First-principles data

We ran r2SCAN on ordered Hf0.125Ti0.875O2 (P-42m, tetragonal) and found that its modulus of elasticity in shear is 58 GPa and its tensile modulus is 157 GPa.

When Be4NaP3 (Cmcm, orthorhombic) is calculated with HSE06, the calculated minimum vertical gap between the valence and conduction bands is 2.01 eV.

When Sr2Al2Ge3 (C2/m) is calculated with r2SCAN, the B_0 is 51 GPa.

We ran r2SCAN on Ag2CsF5H4I4K2 (P-42m, tetragonal) and found that its volume per atom is 24.0 Å³/atom.

When α-Mn2O4Si is calculated with HSE06, the formation enthalpy is -2.40 eV/atom. In the lab, it shows a formation enthalpy of -1730.5 kJ/mol (298 K).

We ran r2SCAN+rVV10 on interstitial Ag (Ag_i) in GeMg14Te16 (I-42m, tetragonal) (remark: in a cell of 31 atoms) and found that its binding energy E_b of one inserted Ag atom is 0.76 eV and its volume occupied by a single inserted Ag atom is 23.4 Å³.

When the (100) surface of β-PbO (Pbcm) is calculated with RPBE, the DFT (RPBE) adsorption energy for H* is 1.34 eV.

We ran HSE06 on N4Si2W (P63/mmc, hexagonal) and found that its net spin moment is 0.00 μB/atom.

When the (100) face of As4BeGa2Si (I-4, tetragonal) is calculated with r2SCAN, the γ_surf is 1.12 J m⁻².

When GdHf3O24TaTi7 (Pm, monoclinic) is calculated with r2SCAN (remark: the magnetic order is undecided), the maximum local magnetic moment is 6.82 μ_B and the magnetization is 0.19 T.

When interstitial H (H_i) in MgTe (F-43m, cubic) is calculated with the study of a defect (r2SCAN, against HSE06's band edges), the defect formation energy at mid-gap under the most favorable growth conditions is 2.01 eV.

When a neutral S-site vacancy (V_S) in ordered Na0.5Li0.5ScHf2S6 (C2/m, monoclinic) is calculated with r2SCAN, the vacancy-induced Δμ_tot is 0.00 μ_B.